Computed values

Zr2Cu [No. 12], under 2.5 GPa pressure by LDA → density of states within about 0.2 eV of the Fermi level 0.995 states/eV per atom
dititanium nitride [No. 166], under 8 GPa pressure by SCAN+rVV10 → density of states within about 0.2 eV of the Fermi level 0.769 states/eV per atom, mean Fermi velocity 3.176 10⁵ m/s